DFT results

Calculations on the (111) surface plane of Sm2O3 (Ia-3) with DFT (r2SCAN) yield a surface energy of 0.99 J/m2.